Task: estimate the N12 result for LaAu4Zn (F-43m).
Answer: volume per atom 20.3 A^3/atom